First-principles data

When Li2SnS3 (C2/c) is calculated with r2SCAN+rVV10, the net spin moment is 0.0 μ_B/atom.